First-principles data

zinc-blende GaAs (F-43m), Mg on Ga's site next to a vacancy of As, charge 0; DFT (r2SCAN) (remark: such values missed their lab check, which had only other elements; one k-point can split like atoms by about 0.3 eV); Ga 2p XPS binding energy shift from the pristine host (initial-state approximation, one atom 2.5 Å away from the defect center): 0.33 eV; initial-state Ga 2p core-level binding-energy shift relative to the perfect crystal, averaged over 2 atoms 3.1 Å from the defect center: 0.63 eV; initial-state Ga 2p core-level binding-energy shift relative to the perfect crystal, averaged over 2 atoms 4.2 Å from the defect center: -0.22 eV
monoclinic gallium oxide, complex of a substitutional hafnium impurity at the gallium site and a substitutional calcium impurity at the gallium site, charge state 0, at the Ga site coordinated by 6 O at 1.94–2.07 Å; DFT (r2SCAN) (remark: such values missed their lab check, which had only other elements); Ga 2p XPS binding energy shift from the pristine host (initial-state approximation, one atom 4.1 Å away from the defect center): -0.14 eV; Ga 2p XPS binding energy shift from the pristine host (initial-state approximation, one atom 4.2 Å away from the defect center): 0.12 eV; Ga 2p XPS binding energy shift from the pristine host (initial-state approximation, one atom 4.6 Å away from the defect center): -0.24 eV; Ga 2p XPS binding energy shift from the pristine host (initial-state approximation, one atom 4.7 Å away from the defect center): 0.16 eV